Formula  System  Functional  Remark  Largest Δr(C–F) upon adsorption [angstrom]
hexafluoroacetylacetone (enol) adsorbed on hydroxylated monoclinic HfO2(-111), with 2.3 terminal OH and 2.3 bridging OH per nm²  coverage 0.76 per nm², intact  r2SCAN+rVV10  at best metastable, as a reacted form is lower in r2SCAN+rVV10; a bond of the surface opens  0.055